Simulation summary

Compound  Space group  Method  Result
Pb2SnO4  Pbam  HSE06+D3  magnetic moment 0.00 μB/atom
Ca7Mg2Sb2Te6  R-3m, No. 166  r2SCAN+rVV10  bulk modulus 39 GPa
B15PN16  P-3m1, No. 164  HSE06+D3  volume 10.1 Å³/atom
RbKNaTlF6  P2_1, No. 4  HSE06  calculated least direct gap 5.72 eV; calculated band gap with spin-orbit coupling 5.59 eV